HSE06-D3(BJ)//r2SCAN+rVV10 with a ωB97M-V cluster correction run on low-cristobalite SiO2(101) carrying 4.9 single (Q³) SiOH groups per 100 Å², reaction O-WF5* + HCOOH → O-WF4(O2CH)* + HF (co-reactant's ligand exchange; following O-H* + WF6 → O-WF5* + HF; the grafted W is bonded to one O of the surface), cell area 1.63 nm² (remark: r2SCAN+rVV10 missed its lab check on barriers; a higher saddle may lie on the way) finished: activation barrier (from the adsorbed state) = 1.15 eV, transition-state energy (relative to the separated reactants) = 0.32 eV, reverse barrier (from the adsorbed products) = 0.46 eV, overall barrier (largest rise from any state to a later one, desorption included) = 1.21 eV